Calculated properties

Q: What does mBJ give for a neutral Au_i center in orthorhombic AuFrSe (Cmcm, No. 63) (calculated in a cell of 24 atoms)?
A: The calculated largest eigenvalue gap in the neighborhood of the Fermi level is 1.402 eV and the calculated ε(lowest unoccupied) − ε(highest occupied) is 0.000 eV.

Task: estimate the DFT-PBEsol result for a neutral Va_Sn center (site 2 of 8) in triclinic Sn8Si7C (P1, No. 1) (32-atom supercell, referenced to the pure elements).
Answer: formation energy 1.37 eV

Task: estimate the hybrid DFT (HSE06) result for monoclinic Al2AsN (Cm, No. 8) (remark: doubtful: it includes the strain energy of another functional's geometry).
Answer: E_form -0.83 eV/atom

Task: estimate the DFT (LDA) result for Zr2O (P-3m1).
Answer: density of states within about 0.2 eV of the Fermi energy 0.341 states/eV per atom and average band velocity magnitude at E_F 4.612 10⁵ m/s

Task: estimate the DFT (r2SCAN) result for a Mo_Cd center in chalcopyrite cadmium silicon diarsenide (1 out of 8).
Answer: unit-cell edge length a 5.859 Å, cell parameter along the c axis 11.08 Å, average distance from the dopant site to its 4 nearest neighbors 2.471 Å and change in average atomic volume -0.929 %

Task: estimate the B3LYP result for rhombohedral RuCuLiBr6 (R3, No. 146) (remark: doubtful).
Answer: calculated band-gap energy 0.23 eV

Q: What does DFT (r2SCAN) give for a neutral Va_Ni center (site 4 of 5) in tetragonal Ni14FeSi (P4/mmm, No. 123) (calculated in a cell of 32 atoms)?
A: The average outward displacement of the defect's nearest neighbors is -0.036 Å and the largest displacement magnitude among host-lattice atoms is 0.061 Å.

Task: estimate the PET-MAD-S 1.6 (machine-learned potential) result for a neutral Si vacancy in Ta2Si (Pnma) (24-atom cell, Si-rich).
Answer: formation energy 3.43 eV

Q: What does r2SCAN+rVV10 give for the (10-11) rhombohedral In2Ti2N surface (R-3m, No. 166) (10.8 Å thick layer) (remark: doubtful: it includes the strain energy of another functional's geometry)?
A: The surface energy is 1.92 J m⁻².

Q: What does DFT (r2SCAN) give for the (010) surface of InAl3P2As2 (Cm) (8.0 Å film)?
A: The valence band maximum below the vacuum level is 5.73 eV.

Q: What does DFT-PBEsol give for N substituting for P (site 1 of 5) in Ga5AlP5As (P3m1) (1 in 15)?
A: The substitutional energy is 0.82 eV.

Task: estimate the DFT (r2SCAN) result for a neutral Si vacancy (site 3 of 8) in Si2CGe (Cm) (48-atom cell, from the pure elements).
Answer: formation energy -1.35 eV

Task: estimate the DFT-PBEsol result for durangite (AlNaAsO4F).
Answer: E_form -2.23 eV/atom

Task: estimate the r2SCAN+D3(BJ) result for a freestanding sheet of orthorhombic vanadium(IV) oxybromide (Immm, No. 71) (2-layer slab).
Answer: cleavage energy E_cl 0.28 J m⁻²

Q: What does BEEF-vdW give for monoclinic Al2Si2SO5 (Cm, No. 8) (remark: doubtful)?
A: The conduction-band effective mass is 1.17 m0.

Q: What does DFT-PBEsol give for the (110) tetragonal ordered AgCl0.5Br0.5 surface (I-42d, No. 122) (4.2 Å thick layer)?
A: The calculated direct band gap is 2.208 eV.

Q: What does rMS-RPBEl give for Mo substituting for Al in NbRu2Al (Fm-3m) (1 in 8) (remark: doubtful: it includes the strain energy of another functional's geometry)?
A: The substitutional energy is 3.21 eV.

Task: estimate the DFT-PBEsol result for the (10-10) hexagonal Pt2Co surface (P-62m, No. 189) (6.3 Å thick layer).
Answer: density of states within about 0.2 eV of the Fermi energy 1.322 states/eV per atom, spin polarization near E_F -62.76 % and maximum spin magnetic moment on a single atom 2.155 Bohr magnetons

Q: What does DFT (r2SCAN) give for a neutral Ag_Sc center in tetragonal AgAuPdSc (I-4m2, No. 119) (32-atom supercell, referenced to the pure elements)?
A: The formation energy is 2.01 eV.

Task: estimate the r2SCAN+SOC result for a neutral Y_Pt center in tetragonal CuPt2Y (P4/mmm, No. 123) (calculated in a cell of 32 atoms).
Answer: density of states within about 0.4 eV of the Fermi energy 0.285 states/eV per atom

Task: estimate the hybrid DFT (HSE06) result for the (010) orthorhombic Mo5V6Ti surface (Cmmm, No. 65) (12.9 Å thick layer) (remark: doubtful: it includes the strain energy of another functional's geometry).
Answer: surface energy 2.91 J m⁻²

Task: estimate the hybrid DFT (HSE06) result for the (110) surface of Fe5Co3PdNi (P4mm) (7.6 Å film).
Answer: work function φ 4.70 eV

Task: estimate the DFT-PBEsol result for a neutral B_i center in hexagonal CuPtBa (P-6m2, No. 187) (calculated in a cell of 24 atoms).
Answer: density of states within about 0.4 eV of the Fermi energy 0.422 states/eV per atom

Task: estimate the HSEsol result for the (100) surface of HgS (Pmn21) (15.3 Å film).
Answer: freestanding-film absorptance A(589 nm) 2.210 % and freestanding-film absorptance A(193 nm) 23.86 %